Calculated properties

CdCo3Ca2 (R-3m) / r2SCAN+rVV10 / density of states within about 0.2 eV of the Fermi energy: 0.503 states/eV per atom / spin polarisation near the Fermi level: -26.74 % / G_H: 32.09 GPa / modulus of elasticity (Hill average): 83.85 GPa / c11: 133.7 GPa / c12: 57.02 GPa
CrHfPt6 (P4/mmm) / GGA-PBEsol / magnetic moment per atom: 0.4 Bohr magnetons per atom
MnHf2 (I4/mmm), constrained to the Ta2Mn lattice / HSE / bulk modulus B: 213 GPa
Mn4BC (P4/mbm) / GGA-PBEsol / atomic volume: 8 A^3/atom
Al5Ir2Ta (I4/mmm) / GGA-PBEsol / formation energy per atom: -0.6 eV atom⁻¹
orthorhombic bismuth selenide, (001) in-plane biaxial strain of -0.75% / HSE / theoretical energy band gap: 1.5 eV; vs expt.: unstrained Bi2Se3 (rhombohedral, R-3m): band gap = 0.3 eV (single crystal)
Pd8Hf (I4/mmm), +2% [001] uniaxial strain / r²SCAN / cell parameter a: 8.294 Å / cell parameter along the c axis: 4.026 Å / calculated density: 12.35 g/cm3 / mean nearest-neighbor separation: 2.752 Å / shortest bond length from Pd to its first coordination sphere: 2.748 Å / maximum first-shell Pd–neighbour separation r_max: 2.823 Å
Pb4MgSSe4 (I4/m), under 6 GPa / r²SCAN / CBM effective mass: 0.21 m0